First-principles data

| Compound | Space group | System | Method | Remark | Result |
|---|---|---|---|---|---|
| TaPt | P4/mmm | - | HSE06 | - | density of electronic states g(E) within roughly 0.2 eV on either side of the Fermi level 0.404 states/eV per atom; average vF 7.869 10⁵ m/s |
| orthorhombic AgHf | No. 51 | - | r2SCAN+SOC | - | density of electronic states g(E) within roughly 0.2 eV on either side of the Fermi level 0.915 states/eV per atom; average vF 3.637 10⁵ m/s |
| tetragonal ordered Hf₀.₅Zr₀.₅Li | No. 99 | - | WC | - | density of electronic states g(E) within roughly 0.2 eV on either side of the Fermi level 0.728 states/eV per atom; average vF 2.583 10⁵ m/s |
| trigonal PtRh₂Cu₃ | No. 156 | on the lattice of Ru3Rh2Pt | MS2 | - | density of electronic states g(E) within roughly 0.2 eV on either side of the Fermi level 0.877 states/eV per atom; spin polarization ratio near the Fermi energy -6.78 %; maximum local spin moment 0.460 μB |
| tetragonal CuNiZr | No. 107 | on the lattice of TiNiCu | HSE06 | doubtful: the k-mesh, or the interpolation on it, may be too coarse | density of electronic states g(E) within roughly 0.2 eV on either side of the Fermi level 0.333 states/eV per atom; average vF 5.902 10⁵ m/s |
| AuCu3Zn4 | P4/mmm | - | WC | - | density of electronic states g(E) within roughly 0.2 eV on either side of the Fermi level 0.246 states/eV per atom |
| rhombohedral Zn₃Au₂ | No. 166 | - | GGA-PBEsol | - | density of electronic states g(E) within roughly 0.2 eV on either side of the Fermi level 0.211 states/eV per atom |
| hexagonal TiTaCN | No. 187 | on the lattice of TaWCN | MS1 | - | density of electronic states g(E) within roughly 0.2 eV on either side of the Fermi level 0.692 states/eV per atom |
| cubic CuNi₄Sc | No. 216 | at 6 GPa | GGA-PBEsol | - | density of electronic states g(E) within roughly 0.2 eV on either side of the Fermi level 1.004 states/eV per atom |
| TaRhNiCu | I-4m2 | - | r²SCAN | - | density of electronic states g(E) within roughly 0.2 eV on either side of the Fermi level 0.437 states/eV per atom; average vF 4.868 10⁵ m/s; free-carrier plasma energy averaged over all directions 4.797 eV; bare in-plane plasma frequency ωp,ab 4.122 eV; ωp ∥ c 5.920 eV; direction-averaged resistivity scaling figure of merit (ρ0λ) 11.42 10⁻¹⁶ Ω m² |
| cubic ordered Hf₀.₇₅Zr₀.₂₅C | No. 221 | - | LDA | - | density of electronic states g(E) within roughly 0.2 eV on either side of the Fermi level 0.128 states/eV per atom |
| orthorhombic Pb₃ZrHf₂ | No. 65 | - | GGA-PBEsol | - | density of electronic states g(E) within roughly 0.2 eV on either side of the Fermi level 0.430 states/eV per atom; isotropic shear modulus μ (Hill approximation) 33.41 GPa; aggregate Young's modulus Y (VRH) 89.87 GPa; Poisson's ratio νH in the Hill approximation 0.345; aggregate compressional wave velocity VP 3.311 km/s; transverse elastic wave velocity in the polycrystal 1.611 km/s |